Computed values

Task: estimate the r²SCAN ΔSCF on r²SCAN+rVV10 geometries result for a B atom (in BH2; bonded to 2 H, and to O of the surface) of reacted B2H6 (split into B2H5 (on Mo and O) and H (on Mo)) on Mo(110), with half a layer of O in threefold hollows (2×1) (coverage 0.89 per nm²) (remark: its lab check passed, but had no case like this; other products may be lower).
Answer: core-level B 1s binding energy (from the Fermi level, calibrated to one measured line) 189.80 eV

Q: What does RPBE ΔSCF on r²SCAN+rVV10 geometries give for a B atom (bonded to 3 Cl) of intact adsorbed BCl3 on bare (110) face of RuAl (at a coverage of 1.00/nm²) (remark: its lab check passed, but had no case like this; at best metastable, as a reacted form is lower)?
A: The core-level B 1s binding energy (from the Fermi level, calibrated to one measured line) is 191.74 eV.

Task: estimate the HSE06 ΔSCF on r²SCAN+rVV10 geometries result for a B atom (bonded to 3 F, and to O of the surface) of intact adsorbed BF3 on dehydrated a-SiO2 surface carrying free OH groups (1.4 per nm²) alongside strained, exposed Si atoms (at a coverage of 0.69/nm²) (remark: its lab check passed, but had no case like this; one small patch, and a learned potential made the glass; the surface is metastable, as it has a lower form; at best metastable, as a reacted form is lower).
Answer: core-level B 1s binding energy (from the vacuum level of the adsorbate-free surface, calibrated to one measured line) 199.53 eV

Task: estimate the RPBE ΔSCF on r²SCAN+rVV10 geometries result for a B atom (bonded to 3 H, and to 3 Ru of the surface) of intact adsorbed BH3 on pristine Ru(0001) (at a coverage of 0.99/nm²) (remark: its lab check passed, but had no case like this).
Answer: core-level B 1s binding energy (from the Fermi level, calibrated to one measured line) 189.13 eV

Q: What does r²SCAN ΔSCF on r²SCAN+rVV10 geometries give for a B atom (in BCl2H5HfN3; bonded to 2 N and 2 Cl) of the adsorbed product of the step Hf-N-H* + BCl3 → Hf-N-BCl2* + HCl (earlier: HfCl4 binds at N-H and loses Cl as HCl, then NH3 replaces the grafted group's Cl with NH2, releasing HCl (three times)) on Si3N4(0001) (β phase, NH2: 6.0 nm⁻², NH: 6.0 nm⁻²) (at a coverage of 0.67/nm²) (remark: its lab check passed, but had no case like this; the product may have lower forms)?
A: The core-level B 1s binding energy (from the vacuum level of the adsorbate-free surface, calibrated to one measured line) is 194.93 eV.

Q: What does r²SCAN ΔSCF on r²SCAN+rVV10 geometries give for a B atom (bonded to 3 Cl, and to O of the surface) of intact adsorbed BCl3 on Si(100)-(2×1):H,OH with one of each on every dimer and all OH along the same edge of the row (at a coverage of 0.85/nm²) (remark: its lab check passed, but had no case like this; at best metastable, as a reacted form is lower)?
A: The core-level B 1s binding energy (from the vacuum level of the adsorbate-free surface, calibrated to one measured line) is 197.63 eV.

Task: estimate the PBEsol ΔSCF on r²SCAN+rVV10 geometries result for a B atom (bonded to 3 Cl, and to O of the surface) of intact adsorbed BCl3 on amorphous Al2O3 bearing 7.2 fluorine atoms per square nanometer (at a coverage of 0.90/nm²) (remark: its lab check passed, but had no case like this; one small patch, and a learned potential made the glass; the surface is metastable, as it has a lower form; partly dissociated, with a bond stretched by over 18%; at best metastable, as a reacted form is lower; a bond of the surface opens).
Answer: core-level B 1s binding energy (from the vacuum level of the adsorbate-free surface, calibrated to one measured line) 199.41 eV